Simulation summary

Crystal	Symmetry	Theory	Result
rhombohedral AcGaN	R-3m	r2SCAN	elastic shear modulus 43 GPa; elastic modulus 111 GPa
triclinic Bi2Ca2O5	P-1	r²SCAN+rVV10	incompressibility 57 GPa
orthorhombic Fe2Rh5Si	Pbam	r2SCAN	elastic shear modulus 104 GPa; elastic modulus 272 GPa
cubic GaNiSn	F-43m	r2SCAN	principal plasma energy ratio ħω_p,mid/ħω_p,max 1; total solar absorptance of a smooth, flat surface 34 %; T_vis (daylight, 200 nm thick film) 0.00 %; quasi-static Q_LSPR (−ε1/ε2) at 555 nm 0.00; reflectance R at λ = 555 nm 58 %; polarization-dependent reflectance difference (555 nm) 0 points